DFT results

Compound, Method, Remark, Result, measured
ZnS(110)/Os interface, r2SCAN with HSE06 band edges, this method failed a lab check: a barrier's change between two contacts on one III–V crystal; this method failed a lab check: a barrier's change between two nitrides or other such compounds on Si or Ge, Schottky barrier to the conduction band 1.18 eV; Schottky barrier to the valence band 2.18 eV, -
P-3m1 PtSe2(0001) on Pmc21 AlGaN2(110) [wurtzite (10-10)], r2SCAN+rVV10 with HSE06 band edges, this method failed a lab check: a barrier's change between two metals on one substrate, Schottky barrier to the conduction band 2.59 eV; Schottky barrier to the valence band 1.80 eV, -
cubic ScAs(100)/hexagonal ZnO(11-20) stack, r2SCAN+rVV10 with HSE06 band edges, this method failed a lab check: a barrier's change between two metals on one substrate, Schottky barrier to the conduction band -0.0774 eV; Schottky barrier to the valence band 2.60 eV, -
monolayer WSe2 on Ni(100), r2SCAN+rVV10 with HSE06 band edges, "this method failed a lab check: a barrier's change between two contacts, against spectra", Schottky barrier to the conduction band 0.846 eV; Schottky barrier to the valence band 0.903 eV, -
α-Al(111)/tetragonal ScPO4(110) stack, r2SCAN+rVV10 with HSE06 band edges, this method failed a lab check: a barrier's change between two metals on one substrate, Schottky barrier to the conduction band 1.41 eV; Schottky barrier to the valence band 5.29 eV, -
Ni(001)/Ti-ended PbTiO3(100) stack, r2SCAN+rVV10 with HSE06 band edges, -, Schottky barrier to the conduction band 0.877 eV, -
hexagonal Pt2Ge(10-10)/cubic BaO(100) stack, r2SCAN+rVV10 with HSE06 band edges, this method failed a lab check: a barrier's change between two metals on one substrate, Schottky barrier to the conduction band 1.51 eV; Schottky barrier to the valence band 1.72 eV, -
hexagonal WC(10-10)/cuprite Cu2O(110) stack, r2SCAN+rVV10 with HSE06 band edges, this method failed a lab check: a barrier's change between two metals on one substrate, Schottky barrier to the conduction band 1.17 eV; Schottky barrier to the valence band 0.785 eV, -
"P63/mmc Nb4AlC3(0001) on P63mc AlN(11-20), fit 3", r2SCAN+rVV10 with HSE06 band edges, this method failed a lab check: a barrier's change between two metals on one substrate, Schottky barrier to the conduction band 2.32 eV; Schottky barrier to the valence band 3.33 eV, -
P4/mmm FePt(100) on P42/nmc HfO2(001), r2SCAN+rVV10 with HSE06 band edges, this method failed a lab check: a barrier's change between two metals on one substrate, Schottky barrier to the conduction band 1.61 eV; Schottky barrier to the valence band 4.70 eV, -
Cu(111)/TeO2(101) stack, r2SCAN+rVV10 with HSE06 band edges, -, Schottky barrier to the conduction band 1.52 eV, -
1L PtS2 on a Nb2CS2 electrode, r2SCAN+rVV10 with HSE06 band edges, "this method failed a lab check: a barrier's change between two contacts, against spectra", Schottky barrier to the conduction band 1.48 eV; Schottky barrier to the valence band 1.17 eV, -
Ge(111)/Na interface, r2SCAN with HSE06 band edges, -, Schottky barrier to the conduction band 0.685 eV; Schottky barrier to the valence band -0.0320 eV, -
NaCl-type ThSe(100)/cubic BP(110) stack, r2SCAN+rVV10 with HSE06 band edges, this method failed a lab check: a barrier's change between two metals on one substrate, Schottky barrier to the conduction band 1.39 eV; Schottky barrier to the valence band 0.564 eV, -
"orthorhombic PdSi(101)/perovskite KTaO3(110) stack, coincidence cell 2", r2SCAN+rVV10 with HSE06 band edges, this method failed a lab check: a barrier's change between two metals on one substrate, Schottky barrier to the conduction band -0.220 eV; Schottky barrier to the valence band 3.65 eV, -
Zn on Cd2SeTe(001), r2SCAN with HSE06 band edges, this method failed a lab check: a barrier's change between two contacts on one III–V crystal; this method failed a lab check: a barrier's change between two nitrides or other such compounds on Si or Ge, Schottky barrier to the conduction band -0.0298 eV; Schottky barrier to the valence band 1.13 eV, -
monolayer phosphorene on TiN(110), r2SCAN+rVV10 with HSE06 band edges, "the sheet didn't stay whole; this method failed a lab check: a barrier's change between two contacts, against spectra", Schottky barrier to the conduction band 0.434 eV; Schottky barrier to the valence band 1.08 eV, -
Fd-3m NdPt2(110) on F-43m ZnS(110), r2SCAN+rVV10 with HSE06 band edges, this method failed a lab check: a barrier's change between two metals on one substrate; 4f levels left out, Schottky barrier to the conduction band 1.40 eV; Schottky barrier to the valence band 2.00 eV, -
CsCl-type NdCd(110)/cubic ZnS(110) stack, r2SCAN+rVV10 with HSE06 band edges, this method failed a lab check: a barrier's change between two metals on one substrate; 4f levels left out, Schottky barrier to the conduction band 1.05 eV; Schottky barrier to the valence band 2.35 eV, -
1L WS2 on a TaSe2 electrode, r2SCAN+rVV10 with HSE06 band edges, "this method failed a lab check: a barrier's change between two contacts, against spectra", Schottky barrier to the conduction band 1.67 eV; Schottky barrier to the valence band 0.400 eV, -
Pt(001)/BeAl2O4(100) stack, r2SCAN+rVV10 with HSE06 band edges, -, Schottky barrier to the conduction band 5.55 eV, -
orthorhombic YGe(001)/hexagonal AlN(10-10) stack, r2SCAN+rVV10 with HSE06 band edges, this method failed a lab check: a barrier's change between two metals on one substrate, Schottky barrier to the conduction band 2.55 eV; Schottky barrier to the valence band 3.10 eV, -
Ge(100)/La interface, r2SCAN with HSE06 band edges, -, Schottky barrier to the conduction band 0.216 eV; Schottky barrier to the valence band 0.436 eV, -
hcp Os(0001)/TiO2(101) [P42/mnm] stack, r2SCAN+rVV10 with HSE06 band edges, this method failed a lab check: a barrier's change between two metals on one substrate, Schottky barrier to the conduction band 1.00 eV; Schottky barrier to the valence band 2.37 eV, -
AlSb(001)/Na interface, r2SCAN with HSE06 band edges, this method failed a lab check: a barrier's change between two contacts on one III–V crystal; this method failed a lab check: a barrier's change between two nitrides or other such compounds on Si or Ge, Schottky barrier to the conduction band 0.874 eV; Schottky barrier to the valence band 0.697 eV, -
I4/mmm In(110) on I-42d CaGeN2(110), r2SCAN+rVV10 with HSE06 band edges, this method failed a lab check: a barrier's change between two metals on one substrate, Schottky barrier to the conduction band 2.51 eV; Schottky barrier to the valence band 1.50 eV, -
1L GeS on an Au(111) electrode, r2SCAN+rVV10 with HSE06 band edges, "this method failed a lab check: a barrier's change between two contacts, against spectra", Schottky barrier to the conduction band 1.29 eV; Schottky barrier to the valence band 1.11 eV, -
Sn on AlGaAs2(110), r2SCAN with HSE06 band edges, this method failed a lab check: a barrier's change between two contacts on one III–V crystal; this method failed a lab check: a barrier's change between two nitrides or other such compounds on Si or Ge, Schottky barrier to the conduction band 0.956 eV; Schottky barrier to the valence band 0.783 eV, -
bcc Na(110)/hexagonal AlN(11-20) stack, r2SCAN+rVV10 with HSE06 band edges, this method failed a lab check: a barrier's change between two metals on one substrate, Schottky barrier to the conduction band 2.26 eV; Schottky barrier to the valence band 3.38 eV, -
cubic YH2(111)/hexagonal BeO(11-20) stack, r2SCAN+rVV10 with HSE06 band edges, this method failed a lab check: a barrier's change between two metals on one substrate, Schottky barrier to the conduction band 4.17 eV; Schottky barrier to the valence band 5.42 eV, -
1L α-In2Se3 (octahedral In down) on a Mo(100) electrode, r2SCAN+rVV10 with HSE06 band edges, "the sheet didn't stay whole; this method failed a lab check: a barrier's change between two contacts, against spectra", Schottky barrier to the conduction band 0.0797 eV; Schottky barrier to the valence band 1.46 eV, -
body-centered tetragonal In(101)/cubic GaSb(111)A stack, r2SCAN+rVV10 with HSE06 band edges, this method failed a lab check: a barrier's change between two metals on one substrate, Schottky barrier to the conduction band 0.542 eV; Schottky barrier to the valence band 0.0721 eV, "In on GaSb: Schottky barrier for electrons 0.6 eV (300 K, n-type, highest reported value)"